Calculated properties

trigonal TaNbC (tantalum niobium carbide) [P3m1], Ta_i^0, 27-atom cell, from the pure elements by PBEsol → energy of formation 8.3 eV